[r2SCAN] ScIr2Ga [P4/mmm]: volume = 15.1 Å³/atom
[r2SCAN] ThNiCd [Cmcm]: volume = 21.8 Å³/atom
[r2SCAN] Zr3NiCuAuAl3 [P-6]: volume = 17.0 Å³/atom
[r2SCAN] Sr3CaAg4 [Pm]: volume = 30.4 Å³/atom
[r2SCAN] potassium magnesium orthovanadate [R-3]: volume = 15.2 Å³/atom
[r2SCAN] Pd6Au3Sb [P21/m]: volume = 16.3 Å³/atom
[r2SCAN] Sr2Pt6GeSi [C2/m]: volume = 20.5 Å³/atom
[r2SCAN] TaV3Ga2 [C2/m]: volume = 14.6 Å³/atom
[r2SCAN] Ti6VIn [R-3m]: volume = 17.8 Å³/atom
[r2SCAN] KLu2F7 [Cmmm]: volume = 16.1 Å³/atom
[r2SCAN] SrCaMg6 [Amm2]: volume = 28.5 Å³/atom
[r²SCAN+rVV10] Rb4AuH3 [Pmmm]: volume = 30.8 Å³/atom